Computed values

Compound	Space group	Functional	Average volume per atom [Å3/atom]
intermetallic Ti2Be3Ga	P63/mmc	r²SCAN	12.1
Zr3Ga2N2	P-6m2	r²SCAN	15.7
potassium strontium copper oxide (KSr2CuO3)	Pmma	r²SCAN	17.5
cesium scandium indium telluride (Cs2Sc15In14Te31)	R3	r2SCAN+rVV10	30.9
mercury tungsten selenide (Hg3W8Se16)	P-3m1	r2SCAN+rVV10	22.7
ordered In2Te0.5Se2.5	P2	r2SCAN+rVV10	26.9
intermetallic Ni2Pd2Pt5	I4/mmm	r²SCAN	14.3
CsHf4ON5	R-3m	r2SCAN+rVV10	16.3